Computed values

## conversion of aqueous [Sc(C₃H₂O₄)(H₂O)₄]⁺ and H₂O into [Sc(C₃H₂O₄)(OH)(H₂O)₄] and H⁺, ligand, in any protonation state: malonate
ωB97M-V/C-PCM//B3LYP-D4 with no outer waters and a literature proton hydration energy results
remark: the same calculation in ωB97M-V/SMD missed its lab check
pK_a at 25 °C: 0.8

## the aqueous equilibrium [TeF(OH)3(H2O)] ⇌ [TeOF(OH)2]⁻ + H2O + H⁺
ωB97M-V/C-PCM//B3LYP-D4 with no outer waters and a literature proton hydration energy results
remark: the same calculation in ωB97M-V/SMD missed its lab check
pK_a at 25 °C: 6.1

## acid dissociation [Hg(C₂H₇NO)(H₂O)₃]²⁺ ⇌ [Hg(C₂H₇NO)(OH)]⁺ + 2 H₂O + H⁺ in water, ligand, in any protonation state: ethanolamine
ωB97M-V/C-PCM//B3LYP-D4 with no outer waters and a literature proton hydration energy results
remark: the same calculation in ωB97M-V/SMD missed its lab check
pK_a at 25 °C: -6.1

## dissociation of aqueous [Cr(C₅H₇O₂)(H₂O)₄]²⁺ into [Cr(C₅H₇O₂)(OH)(H₂O)₃]⁺ and H⁺, ligand, in any protonation state: acetylacetonate
ωB97M-V/SMD//B3LYP-D4 with 12 explicit outer waters results
remark: this method missed its lab check; the method's mean absolute error on like measurements is 1.6 log units
pK_a at 25 °C: 3.9
ΔG°_rxn(25 °C): 22.2 kJ mol⁻¹

## conversion of aqueous [Mn(C₂H₃O₂)(H₂O)₄]⁺ and H₂O into [Mn(C₂H₃O₂)(OH)(H₂O)₄] and H⁺, ligand, in any protonation state: acetate
PBE0-D3(BJ)/SMD//B3LYP-D4 with no outer waters and a literature proton hydration energy results
remark: the same calculation in ωB97M-V/SMD missed its lab check; the method's mean absolute error on like measurements is 4.1 log units
pK_a at 25 °C: 14.3

## protolytic equilibrium [Zr(C₂O₄)₂(H₂O)₄] ⇌ [Zr(C₂O₄)₂(OH)(H₂O)₃]⁻ + H⁺ in aqueous medium, ligand, in any protonation state: oxalate
PBE0-D3(BJ)/SMD//B3LYP-D4 with no outer waters and a literature proton hydration energy results
remark: the same calculation in ωB97M-V/SMD missed its lab check; the method's mean absolute error on like measurements is 4.1 log units
pK_a at 25 °C: 2.3

## acid dissociation [Hg(C₃H₃O₄)(H₂O)₄]⁺(aq) ⇌ [Hg(C₃H₃O₄)(OH)(H₂O)₂](aq) + H₂O + H⁺(aq), ligand, in any protonation state: malonate
r²SCAN-D4/SMD//B3LYP-D4 with no outer waters and a literature proton hydration energy results
remark: the same calculation in ωB97M-V/SMD missed its lab check; the method's mean absolute error on like measurements is 4.0 log units
pK_a at 25 °C: -2.2

## protolytic equilibrium [Pt(SO₄)(H₂O)₃] ⇌ [Pt(SO₄)(OH)(H₂O)₂]⁻ + H⁺ in aqueous medium, ligand, in any protonation state: sulfate
r²SCAN-D4/SMD//B3LYP-D4 with 12 explicit outer waters results
remark: the same calculation in ωB97M-V/SMD missed its lab check; the method's mean absolute error on like measurements is 2.6 log units
pK_a at 25 °C: 3.2

## dissociation of aqueous [Au(C₃H₃O₄)(H₂O)₃]²⁺ into [Au(C₃H₃O₄)(OH)(H₂O)₂]⁺ and H⁺, ligand, in any protonation state: malonate
r²SCAN-D4/SMD//B3LYP-D4 with 12 explicit outer waters results
remark: the same calculation in ωB97M-V/SMD missed its lab check; the method's mean absolute error on like measurements is 2.6 log units; a species may have a lower form
pK_a at 25 °C: -4.5

## protolytic equilibrium [Zn(C₂H₆O₇P₂)(H₂O)₄] ⇌ [Zn(C₂H₅O₇P₂)(H₂O)₄]⁻ + H⁺ in aqueous medium, ligand, in any protonation state: 1-hydroxyethane-1,1-diphosphonate
ωB97M-V/SMD//B3LYP-D4 with no outer waters and a literature proton hydration energy results
remark: this method missed its lab check; the method's mean absolute error on like measurements is 4.1 log units
pK_a at 25 °C: 4.8
ΔG°_rxn(25 °C): 27.5 kJ mol⁻¹

## aqueous-phase process [Hf(C₂H₃O₂)(OH)(H₂O)₄]²⁺ + H₂O → [Hf(C₂H₃O₂)(OH)₂(H₂O)₄]⁺ + H⁺, ligand, in any protonation state: acetate
DLPNO-CCSD(T)/CBS//B3LYP-D4 plus ωB97M-V/SMD solvation with no outer waters and a literature proton hydration energy results
remark: the same calculation in ωB97M-V/SMD missed its lab check; the method's mean absolute error on like measurements is 4.4 log units
pK_a at 25 °C: 3.0

## the aqueous equilibrium [Fe(CH3N5)2(OH)2(H2O)2]⁺ ⇌ [Fe(CH2N5)(CH3N5)(OH)2(H2O)2] + H⁺, ligand, in any protonation state: 5-aminotetrazolate
r²SCAN-D4/SMD//B3LYP-D4 with 12 explicit outer waters results
remark: the same calculation in ωB97M-V/SMD missed its lab check; the method's mean absolute error on like measurements is 2.6 log units
pK_a at 25 °C: 3.3